Computed values

formula & space group & system & theory & remark & result \\
\hline
Ca2Ir3Rh & R-3m & - & PET-MAD-S 1.6 (machine-learned potential) & - & shear modulus (Hill average) 63.18 GPa; Young's modulus (Hill average) 167.1 GPa; elastic constant C11 253.9 GPa; elastic constant C12 138.8 GPa; elastic constant C13 91.96 GPa; elastic constant C33 262.3 GPa \\
Ta4In(001) surface & I4/m & slab thickness = 5.2 Å & DFT-HSE06 & doubtful & density of states within about 0.2 eV of the Fermi level 0.669 states/eV per atom \\
Ac4CoCl5(100) surface & Immm & slab thickness = 4.0 Å & r²SCAN+rVV10 & - & electron affinity 2.5 eV \\
CrB-type YSi & Cmcm & substitutional Hf impurity at the Y site (Hf_Y), 1 in every 16 substituted & DFT (LDA) & - & density of states within about 0.4 eV of the Fermi level 0.547 states/eV per atom \\
Sr2CdAs2(100) surface & Cmc21 & slab thickness = 6.6 Å & r²SCAN+D3(BJ)-ATM & - & electron affinity 3.3 eV \\
ordered Hg0.4Zn0.6S0.4Te0.6(010) surface & Imm2 & slab thickness = 4.2 Å & AM05 & doubtful: it includes the strain energy of another functional's geometry & surface energy 0.2 J/m2 \\
Sn6SiO8 & F-43m & V substituting for Si, 1 in 4 & DFT-HSE06 & doubtful: a missing or small moment may come from starting with too little spin, or none & calculated widest gap near the Fermi level 2.103 eV; calculated gap between filled and empty levels 0.000 eV \\
CdZn2S2Te(11-20) surface & P3m1 & slab thickness = 10.2 Å & DFT-HSE06 & - & surface energy 0.3 J/m2 \\
Y4SnPTe2 & P2/m & - & DFT-r2SCAN & - & lattice constant a 7.418 Å; lattice constant b 4.266 Å; lattice constant c 7.517 Å \\
Sr2LaCu9 & C2/m & Zn substituting for Cu (site 3 of 3), 1 in 27 & r²SCAN+SOC & doubtful: it includes the strain energy of another functional's geometry & substitution energy -0.3 eV \\
Cs2HgTe2 & Ibam & - & DFT (LDA) & doubtful: it includes the strain energy of another functional's geometry & formation energy -0.8 eV/atom \\
AlB2-type YSi2 & - & substitutional In impurity at the Y site (In_Y), 1 in every 8 substituted & HISS & - & density of states within about 0.4 eV of the Fermi level 0.449 states/eV per atom \\
BS2 & P21/c & substitutional Te impurity at the S site (Te_S) (site 2 of 4), with 6.25% tellurium & r²SCAN+D3(BJ) & - & lattice constant a 6.983 Å; lattice constant b 10.51 Å; lattice constant c 7.837 Å; mean distance from the doped site to its nearest neighbour 2.138 Å; change in volume per atom 3.128 % \\
Fe4Al3 & - & thin (001)-oriented layer, approximately 10 Å thick, {100} in cubic notation, with indium replacing the outermost aluminum & DFT-PBEsol & - & mean distance to the nearest neighbour 2.516 Å; height between the outermost atoms 8.802 Å; distance from a replaced site to the nearest atom of the rest of the film 2.722 Å \\
Zr3MoRu2Si3 & Cm & - & r²SCAN+D3(BJ) & - & density of states within about 0.4 eV of the Fermi level 0.333 states/eV per atom \\
Y2CS & R-3m & neutral S self-interstitial (S_i), 28-atom simulation cell, with respect to the elemental phases & DFT-r2SCAN & - & formation energy 1.3 eV \\
Rh5Co(10-10) surface & P-3m1 & slab thickness = 9.2 Å & AM05 & - & work function 4.6 eV \\
V2Mo5(001) surface & C2/m & slab thickness = 13.6 Å & HISS & - & calculated band gap 0.0 eV \\
Rh2Co5 & R-3m & - & DFT-PBEsol & - & volume 12 Å³/atom \\
YTaGe & P4/nmm & - & DFT-HSE06 & - & density of states within about 0.4 eV of the Fermi level 0.618 states/eV per atom \\
CaYS2 & P63/mmc & (11-20) surface, 7.7 Å film & DFT-PBEsol & - & surface energy 1.1 J/m2 \\
Ga9NAs8 & P31m & neutral As monovacancy (V_As) (site 3 of 3), 36-atom simulation cell, with respect to the elemental phases & vdW-DF3-opt2 & doubtful: it includes the strain energy of another functional's geometry & formation energy 2.4 eV \\
Sr2Zn4Ga3Ge & C222 & neutral Ga on the Zn site (Ga_Zn) (site 1 of 3), 30 atoms/cell & DFT-HSE06 & - & density of states within about 0.4 eV of the Fermi level 0.281 states/eV per atom \\
VPt3 & Pm-3m & Ta substituting for Pt, 1 in 24 & DFT-PBEsol & - & density of states within about 0.4 eV of the Fermi level 1.059 states/eV per atom; spin polarisation near the Fermi level 53.48 %; net spin moment of the cell 10.41 μB; largest spin moment on one atom 1.484 μB \\